Mg7LaRbAs6 (space group R3) by r²SCAN with spin-orbit coupling => CBM spin splitting (r2SCAN) 0.000 meV, CBM Rashba splitting parameter calculated with r²SCAN 0.01 eV Å, r2SCAN VBM valley splitting 0.000 meV
chalcopyrite AlCuTe2 by r²SCAN with spin-orbit coupling => CBM spin splitting (r2SCAN) 19 meV, r2SCAN VBM valley splitting 0.000 meV